Calculated properties

[r2SCAN with a full core hole] amorphous oxide of Ga and Zn in the atomic ratio 5:1, O atom (neighbours Ga at 1.88 Å (which has 5 O), Ga at 2.01 Å (5 O), Zn at 2.02 Å (4 O), Zn at 2.30 Å (4 O)), quenched sample no. 5, free of defects, convolved with a 1 eV broadening function, energies calibrated on the observed peak of ZnO (remark: such values missed their lab check; a learned potential made the glass): oxygen K-edge XAS onset (0.25 Mb cross-section threshold) = 532.49 eV, E_centroid (O K-edge XAS, 528–548 eV) = 538.57 eV, energy position of peak 1 of 3 in the O K-edge X-ray absorption near-edge structure = 534.4 eV, O K-edge absorption peak energy (2nd of 3 peaks) = 537.2 eV, O K-edge XAS peak energy E_peak (3rd of 3) = 541.6 eV
[r2SCAN with a full core hole] amorphous InGaZnO_x (In/Ga/Zn molar ratio 2/1/3), O atom (neighbours Ga at 1.82 Å (which has 4 O), Zn at 1.96 Å (4 O), In at 2.12 Å (6 O)), quenched sample no. 7, free of defects, convolved with a 1 eV broadening function, energies calibrated on the observed peak of ZnO (remark: such values missed their lab check; a learned potential made the glass): oxygen K-edge XAS onset (0.25 Mb cross-section threshold) = 531.84 eV, E_centroid (O K-edge XAS, 528–548 eV) = 538.69 eV, energy position of peak 1 of 3 in the O K-edge X-ray absorption near-edge structure = 533.7 eV, O K-edge absorption peak energy (2nd of 3 peaks) = 537.6 eV, O K-edge XAS peak energy E_peak (3rd of 3) = 540.9 eV
[LAK with a full core hole on r2SCAN geometries] amorphous Ga2O3, O atom (neighbours Ga at 1.84 Å (which has 4 O), Ga at 1.86 Å (5 O), Ga at 2.04 Å (5 O)), defect-free, quenched sample 5, 1 eV broadening, energy scale calibrated to ZnO's measured peak (remark: such values missed their lab check; a learned potential made the glass): oxygen K-edge XAS onset (0.25 Mb cross-section threshold) = 532.62 eV, E_centroid (O K-edge XAS, 528–548 eV) = 538.73 eV, energy position of peak 1 of 3 in the O K-edge X-ray absorption near-edge structure = 534.5 eV, O K-edge absorption peak energy (2nd of 3 peaks) = 537.9 eV, O K-edge XAS peak energy E_peak (3rd of 3) = 540.5 eV
[r2SCAN with a full core hole] amorphous oxide of In and Ga in the atomic ratio 2:1, O atom (neighbours Ga at 1.91 Å (which has 5 O), In at 2.04 Å (5 O), In at 2.07 Å (5 O); 3.92 Å from the defect) at an O vacancy (charge +2; the missing O was bonded to 3 In and 1 Ga; nearest metals Ga at 1.8 Å, In at 2.1 Å, In at 2.1 Å, In at 2.6 Å and Ga at 3.8 Å), 1 eV smearing, energy calibration from the experimental ZnO peak position (remark: such values missed their lab check; a learned potential made the glass; includes a lasting rearrangement of the glass): oxygen K-edge XAS onset (0.25 Mb cross-section threshold) = 531.68 eV, E_centroid (O K-edge XAS, 528–548 eV) = 538.55 eV, energy position of peak 1 of 4 in the O K-edge X-ray absorption near-edge structure = 534.1 eV, O K-edge absorption peak energy (2nd of 4 peaks) = 537.2 eV, O K-edge XAS peak energy E_peak (3rd of 4) = 539.8 eV, O K-edge XANES peak energy (peak 4 of 4) = 544.2 eV
[r2SCAN with a full core hole] amorphous oxide of Ga and Zn in the atomic ratio 1:5, O atom (neighbours Zn at 1.92 Å (which has 4 O), Zn at 1.97 Å (4 O), Ga at 1.99 Å (5 O), Zn at 2.08 Å (4 O)), quenched sample no. 1, free of defects, convolved with a 1 eV broadening function, energies calibrated on the observed peak of ZnO (remark: such values missed their lab check; a learned potential made the glass): oxygen K-edge XAS onset (0.25 Mb cross-section threshold) = 532.35 eV, E_centroid (O K-edge XAS, 528–548 eV) = 538.82 eV, energy position of peak 1 of 4 in the O K-edge X-ray absorption near-edge structure = 534.1 eV, O K-edge absorption peak energy (2nd of 4 peaks) = 535.8 eV, O K-edge XAS peak energy E_peak (3rd of 4) = 540.5 eV, O K-edge XANES peak energy (peak 4 of 4) = 546.7 eV
[r2SCAN with a full core hole] amorphous Ga-Zn oxide (Ga:Zn = 1:2), O atom (neighbours Ga at 1.89 Å (which has 4 O), Ga at 1.90 Å (4 O), Zn at 2.07 Å (4 O)), defect-free, quenched sample 7, 1 eV broadening, energy scale calibrated to ZnO's measured peak (remark: such values missed their lab check; a learned potential made the glass): oxygen K-edge XAS onset (0.25 Mb cross-section threshold) = 532.49 eV, E_centroid (O K-edge XAS, 528–548 eV) = 538.47 eV, energy position of peak 1 of 3 in the O K-edge X-ray absorption near-edge structure = 534.2 eV, O K-edge absorption peak energy (2nd of 3 peaks) = 537.0 eV, O K-edge XAS peak energy E_peak (3rd of 3) = 546.7 eV
[r2SCAN with a full core hole] amorphous InGaZnO_x (In/Ga/Zn molar ratio 2/3/1), mean spectrum of 8 random O atoms, quenched sample no. 2, free of defects, convolved with a 1 eV broadening function, energies calibrated on the observed peak of ZnO (remark: such values missed their lab check; a learned potential made the glass): oxygen K-edge XAS onset (0.25 Mb cross-section threshold) = 532.06 eV, E_centroid (O K-edge XAS, 528–548 eV) = 538.53 eV, energy position of peak 1 of 2 in the O K-edge X-ray absorption near-edge structure = 534.1 eV, O K-edge absorption peak energy (2nd of 2 peaks) = 537.6 eV
[LAK with a full core hole on r2SCAN geometries] amorphous InGaZnO_x (In/Ga/Zn molar ratio 1/3/6), O atom (neighbours Zn at 1.92 Å (which has 4 O), Zn at 1.97 Å (4 O), Ga at 2.03 Å (5 O), In at 2.23 Å (6 O)), quenched sample no. 5, free of defects, convolved with a 1 eV broadening function, energies calibrated on the observed peak of ZnO (remark: such values missed their lab check; a learned potential made the glass): oxygen K-edge XAS onset (0.25 Mb cross-section threshold) = 532.25 eV, E_centroid (O K-edge XAS, 528–548 eV) = 538.59 eV, energy position of peak 1 of 3 in the O K-edge X-ray absorption near-edge structure = 534.4 eV, O K-edge absorption peak energy (2nd of 3 peaks) = 538.0 eV, O K-edge XAS peak energy E_peak (3rd of 3) = 542.7 eV
[r2SCAN with a full core hole] amorphous oxide of In and Ga in the atomic ratio 1:1, O atom (neighbours Ga at 1.83 Å (which has 4 O), Ga at 1.92 Å (4 O), Ga at 1.96 Å (3 O); 3.3 Å from the defect) at an O vacancy (charge 0; the missing O was bonded to 3 In and 1 Ga; nearest metals Ga at 1.6 Å, In at 2.1 Å, In at 2.6 Å, In at 2.6 Å and Ga at 3.6 Å), 1 eV smearing, energy calibration from the experimental ZnO peak position (remark: such values missed their lab check; a learned potential made the glass): oxygen K-edge XAS onset (0.25 Mb cross-section threshold) = 532.66 eV, E_centroid (O K-edge XAS, 528–548 eV) = 538.57 eV, energy position of peak 1 of 2 in the O K-edge X-ray absorption near-edge structure = 534.5 eV, O K-edge absorption peak energy (2nd of 2 peaks) = 537.4 eV
[LAK with a full core hole on r2SCAN geometries] InGaZnO₄ in a low-density amorphous state at 5.53 g/cm³, O atom (neighbours Ga at 1.88 Å (which has 4 O), Ga at 1.89 Å (5 O), Ga at 1.93 Å (5 O)), quenched sample no. 7, free of defects, convolved with a 1 eV broadening function, energies calibrated on the observed peak of ZnO (remark: such values missed their lab check; a learned potential made the glass): oxygen K-edge XAS onset (0.25 Mb cross-section threshold) = 532.79 eV, E_centroid (O K-edge XAS, 528–548 eV) = 538.82 eV, energy position of peak 1 of 2 in the O K-edge X-ray absorption near-edge structure = 534.8 eV, O K-edge absorption peak energy (2nd of 2 peaks) = 539.2 eV
[r2SCAN with half a core hole] amorphous In-Ga-Zn oxide (In:Ga:Zn = 4:2:3), O atom (neighbours Ga at 1.88 Å (which has 5 O), In at 2.08 Å (6 O), In at 2.22 Å (6 O)), defect-free, quenched sample 5, 1 eV broadening, energy scale calibrated to ZnO's measured peak (remark: such values missed their lab check; a learned potential made the glass): oxygen K-edge XAS onset (0.25 Mb cross-section threshold) = 531.37 eV, E_centroid (O K-edge XAS, 528–548 eV) = 538.59 eV, energy position of peak 1 of 2 in the O K-edge X-ray absorption near-edge structure = 533.4 eV, O K-edge absorption peak energy (2nd of 2 peaks) = 539.0 eV
[r2SCAN with a full core hole] amorphous In-Ga-Zn oxide (In:Ga:Zn = 3:2:1), O atom (neighbours Ga at 1.84 Å (which has 4 O), In at 2.04 Å (6 O), In at 2.28 Å (6 O)), defect-free, quenched sample 1, 1 eV broadening, energy scale calibrated to ZnO's measured peak (remark: such values missed their lab check; a learned potential made the glass): oxygen K-edge XAS onset (0.25 Mb cross-section threshold) = 531.70 eV, E_centroid (O K-edge XAS, 528–548 eV) = 538.19 eV, energy position of peak 1 of 2 in the O K-edge X-ray absorption near-edge structure = 534.3 eV, O K-edge absorption peak energy (2nd of 2 peaks) = 537.9 eV
[LAK with a full core hole on r2SCAN geometries] amorphous InGaZnO_x (In/Ga/Zn molar ratio 3/1/1), O atom (neighbours Ga at 1.82 Å (which has 4 O), Ga at 1.89 Å (5 O), In at 2.25 Å (6 O)), quenched sample no. 7, free of defects, convolved with a 1 eV broadening function, energies calibrated on the observed peak of ZnO (remark: such values missed their lab check; a learned potential made the glass): oxygen K-edge XAS onset (0.25 Mb cross-section threshold) = 532.16 eV, E_centroid (O K-edge XAS, 528–548 eV) = 538.59 eV, energy position of peak 1 of 3 in the O K-edge X-ray absorption near-edge structure = 534.3 eV, O K-edge absorption peak energy (2nd of 3 peaks) = 536.3 eV, O K-edge XAS peak energy E_peak (3rd of 3) = 538.4 eV
[r2SCAN with a full core hole] amorphous Ga-Zn oxide (Ga:Zn = 2:1), O atom (neighbours Ga at 1.82 Å (which has 4 O), Ga at 1.92 Å (5 O), Ga at 1.94 Å (4 O); 2.7 Å from the defect) at an O vacancy (charge 0; the missing O was bonded to 2 Ga and 1 Zn; nearest metals Zn at 1.5 Å, Ga at 1.6 Å, Ga at 1.8 Å, Ga at 3.1 Å and Ga at 3.3 Å), 1 eV broadening, energy scale calibrated to ZnO's measured peak (remark: such values missed their lab check; a learned potential made the glass): oxygen K-edge XAS onset (0.25 Mb cross-section threshold) = 532.71 eV, E_centroid (O K-edge XAS, 528–548 eV) = 538.84 eV, energy position of peak 1 of 2 in the O K-edge X-ray absorption near-edge structure = 535.4 eV, O K-edge absorption peak energy (2nd of 2 peaks) = 540.1 eV
[r2SCAN with half a core hole] amorphous In-Ga-Zn oxide (In:Ga:Zn = 1:4:1), O atom (neighbours Ga at 1.90 Å (which has 4 O), Ga at 1.99 Å (5 O), In at 2.14 Å (6 O), In at 2.60 Å (5 O); 2.51 Å from the defect) at an O vacancy (charge 0; the missing O was bonded to 1 In and 2 Ga; nearest metals Ga at 1.3 Å, In at 1.9 Å, Ga at 2.0 Å, Zn at 3.3 Å and Ga at 3.4 Å), 1 eV broadening, energy scale calibrated to ZnO's measured peak (remark: such values missed their lab check; a learned potential made the glass): oxygen K-edge XAS onset (0.25 Mb cross-section threshold) = 531.46 eV, E_centroid (O K-edge XAS, 528–548 eV) = 538.80 eV, energy position of peak 1 of 3 in the O K-edge X-ray absorption near-edge structure = 534.1 eV, O K-edge absorption peak energy (2nd of 3 peaks) = 537.2 eV, O K-edge XAS peak energy E_peak (3rd of 3) = 542.1 eV
[r2SCAN with half a core hole] amorphous oxide of In and Zn in the atomic ratio 1:1, O atom (neighbours Zn at 1.99 Å (which has 4 O), Zn at 1.99 Å (4 O), In at 2.16 Å (5 O), In at 2.17 Å (6 O)), quenched sample no. 6, free of defects, convolved with a 1 eV broadening function, energies calibrated on the observed peak of ZnO (remark: such values missed their lab check; a learned potential made the glass): oxygen K-edge XAS onset (0.25 Mb cross-section threshold) = 531.68 eV, E_centroid (O K-edge XAS, 528–548 eV) = 538.79 eV, energy position of peak 1 of 2 in the O K-edge X-ray absorption near-edge structure = 533.7 eV, O K-edge absorption peak energy (2nd of 2 peaks) = 537.6 eV